Compound  Symmetry  Case  Method  Result
tetragonal ScMnGe  P4/nmm  (100) surface plane, 9.5 Å thin film  DFT (LDA)  calculated band gap 0.00 eV
tetragonal CaLa₄N₄  I4/m  (001) surface plane, 7.9 Å thin film  DFT-PBEsol  surface energy 0.68 J/m2
SrCa5Zn4  P4/mmm  -  DFT-PBEsol  volume 27.6 Å³/atom
hexagonal MgS  P6₃mc  (101̄0) surface plane, 3.5 Å thin film  HSE06@PBE  calculated smallest direct gap 2.126 eV